DFT results

Formula	Symmetry	Case	Functional	Remark	Result
ordered W0.5Mo0.5STe	-	2D sheet	DFT-HSE06	doubtful	electron affinity 3.2 eV
BaPd2Al9	P6/mmm	neutral aluminum-site vacancy (V_Al) (2-fold site), calculated in a cell of 24 atoms	DFT-PBEsol	-	density of states within about 0.4 eV of the Fermi level 0.274 states/eV per atom
CaCu4Si3	P4/mmm	neutral Ca vacancy, 32-atom cell	r2SCAN+D3(BJ)	-	density of states within about 0.4 eV of the Fermi level 0.377 states/eV per atom
NiAu2Sn4	C2/m	-	r2SCAN+rVV10	-	density of states within about 0.2 eV of the Fermi level 0.356 states/eV per atom
VMo11	Immm	-	PET-MAD-S 1.6 (machine-learned potential)	-	shear modulus (Hill average) 101.2 GPa; Young's modulus (Hill average) 254.3 GPa; Poisson's ratio (Hill average) 0.257; longitudinal speed of sound in a polycrystal 5.602 km/s; transverse speed of sound in a polycrystal 3.205 km/s; elastic Debye temperature 424.8 K
α-Ta2C	P-3m1	Ni substituting for Ta, 1 in 18	DFT-r2SCAN	-	substitution energy 2.8 eV
Y2Pt2Bi	P4/mbm	hafnium-for-yttrium substitution (Hf_Y), 1 of 12 replaced	DFT-r2SCAN	doubtful	density of states within about 0.4 eV of the Fermi level 0.393 states/eV per atom
EuGa4(100)	I4/mmm	4.3 Å thick	DFT-PBEsol	-	density of states within about 0.2 eV of the Fermi level 1.257 states/eV per atom; spin polarisation near the Fermi level 44.41 %; largest spin moment on one atom 6.815 μB
Hf6Sb2As	P-62m	-	DFT-HSE06	-	computed band gap 0.0 eV
HfTiMoCo(110)	F-43m	6.6 Å thick	DFT-HSE06	-	density of states within about 0.2 eV of the Fermi level 0.836 states/eV per atom
MnFeS2	P-4m2	-	MACE-MPA-0 (machine-learned potential)	doubtful: it includes the strain energy of another functional's geometry	formation energy -0.5 eV per atom
ordered Ga0.75Al0.25P0.75Sb0.25	R3m	neutral antimony-site vacancy (V_Sb), calculated in a cell of 32 atoms	B3PW91	doubtful: the moment doesn't fit the electron count, so bands are partly filled on this k-mesh	net spin moment of the cell 0.500 μB; largest spin moment on one atom 0.110 μB
AgSbSeS2	Cm	-	PET-OMat-S (machine-learned potential)	-	shear modulus (Hill average) 11.02 GPa; Young's modulus (Hill average) 29.38 GPa; highest zone-centre vibration of the computed cell 381.6 cm⁻¹; energy of mixing from AgSbSe3 and AgSbS3 in the C2/m structure 5.245 meV/atom; Poisson's ratio (Hill average) 0.333; longitudinal speed of sound in a polycrystal 3.055 km/s
Ga7AlN5As3	P1	-	DFT-HSE06	-	density of states within about 0.4 eV of the Fermi level 0.054 states/eV per atom
NbW3Mo6	P21/m	(010) surface, 6.7 Å film	DFT-HSE06	doubtful: it includes the strain energy of another functional's geometry	surface energy 3.5 J/m²
ordered HfS1.25Se0.75	P3m1	neutral selenium-site vacancy (V_Se) (site 1 of 3), 36-atom supercell, referenced to the pure elements	rVV10	-	formation energy 3.4 eV
Ti3SnC	Pm-3m	-	DFT-PBEsol	-	volume 15 Å³ per atom
Cu2SnBi	P-3m1	-	MACE-MPA-0 (machine-learned potential)	-	lowest optical phonon at the zone centre (negative if imaginary) 48.80 cm⁻¹
L12 TaRh3	Pm-3m	Cr substituting for Rh, 1 in 24	rMS-RPBEl	doubtful	net spin moment of the cell 2.514 μB
Sc5PtNi4	P4/mmm	(101) surface, 9.3 Å film	DFT-r2SCAN	-	density of states within about 0.2 eV of the Fermi level 0.728 states/eV per atom
Hf4Mn	I4/m	titanium-for-hafnium substitution (Ti_Hf), 1 of 20 replaced	r2SCAN-L	-	density of states within about 0.4 eV of the Fermi level 0.968 states/eV per atom
silver(II) hexafluoroantimonate	P-1	2D sheet, 1-layer slab	DFT (LDA)	-	work function 9.8 eV
RuPt	C2/m	palladium-for-platinum substitution (Pd_Pt), 1 of 18 replaced	DFT-HSE06	-	substitution energy 0.1 eV
KP2BiSe6	P21	Sn substituting for Bi, 1 in 4	DFT-HSE06	-	computed widest gap near the Fermi level 1.833 eV; computed gap between filled and empty levels 0.642 eV; net spin moment of the cell 1 μB; largest spin moment on one atom 0.168 μB
Fe4Pt5Ni4	I4/m	-	EAM (force field)	-	shear modulus (Hill average) 44.23 GPa; Young's modulus (Hill average) 123.3 GPa; elastic constant C11 222.1 GPa; elastic constant C12 162.3 GPa; elastic constant C13 185.2 GPa; elastic constant C33 260.0 GPa
ordered HfSn0.5Ge0.5O4	Pm	chlorine-for-oxygen substitution (Cl_O) (site 5 of 8), 1 of 16 replaced	DFT-HSE06	-	computed widest gap near the Fermi level 2.957 eV; computed gap between filled and empty levels 0.000 eV
Ra2ZnBi2	C2/c	neutral radium-site vacancy (V_Ra), calculated in a cell of 30 atoms	DFT-r2SCAN	-	mean outward shift of the defect site's first shell of neighbours -0.118 Å; largest shift of a host atom 0.944 Å
La2RhPtP2(11-20)	P-6m2	4.1 Å thick	SevenNet-l3i5 (machine-learned potential)	-	surface energy 1.1 J/m²
YbZn11	I4_1/amd	cadmium-for-zinc substitution (Cd_Zn) (site 1 of 3), 1 of 22 replaced	DFT-PBEsol	-	substitution energy 0.1 eV
lead tetragermanate	C2	neutral lead on the germanium site (Pb_Ge) (site 2 of 3), 28-atom supercell, referenced to the pure elements	DFT-HSE06	doubtful: it includes the strain energy of another functional's geometry	formation energy 3.8 eV
Sr2CaBN3	P4/mmm	-	DFT-PBEsol	-	bulk modulus 76 GPa
T′-lanthanum copper oxide	-	calcium-for-copper substitution (Ca_Cu), 1 of 5 replaced	DFT-PBEsol	doubtful: a missing or small moment may come from starting with too little spin, or none	density of states within about 0.4 eV of the Fermi level 0.085 states/eV per atom